LiLa2SbO6 (P21/c), (010) surface, 11.5 Å film | DFT-r2SCAN | E_surf 1.25 J/m²